First-principles data

Crystal, Symmetry, System, Functional, Substitution energy [eV]
Ba2 O6 Sc1 Ta1, Amm2, "N-on-O substitution (next to 2 Ta), on 1 of 18 sublattice sites", SevenNet-0 (machine-learned potential), 4.5